Computed values

[r²SCAN] amorphous GaZnO_x (Ga/Zn = 2/1), O atom (bonded to 2 Ga and 1 Zn; 3.12 Å from the defect) at an O vacancy holding one H (charge +1; as H on metal; the missing O was bonded to 3 Ga; nearest metals Ga at 1.8 Å, Ga at 2.0 Å, Ga at 2.3 Å, Ga at 3.3 Å and Zn at 3.4 Å) (remark: not checked against measurements; a learned potential made the glass; without the cell's charged background, about 0.2 eV higher per unit of positive charge; with the core hole its sign may differ): initial-state O 1s binding energy relative to the average for oxygen in the defect-free film = 0.16 eV, initial-state O 1s core-level shift (CLS) from the same atom's binding energy in the pristine structure = 0.16 eV